CdZn₂O₃ [P6₃mc] | GGA-PBEsol | length of lattice vector a: 3.315 Å | length of lattice vector c: 16.50 Å | theoretical density: 6.159 g cm⁻³ | average distance from each atom to its closest neighbor: 1.990 Å | shortest bond length from Zn to its first coordination sphere: 1.938 Å | maximum distance from Zn to its first-shell neighbors: 2.005 Å
WTiO4 [Pmn21], +3.6% shear strain between [010] and [001] | r²SCAN (remark: doubtful: the average over energy may be far from the value at the Fermi level itself, and can even change the other way) | N(E) within ~0.4 eV of EF: 0.399 states/eV per atom
Sc₂AlBN₄ [Pm] | DFT-LDA | theoretical smallest direct gap: 0.376 eV
W₄BTe [I-4m2] | GGA-PBE | formation energy: 1.2 eV atom⁻¹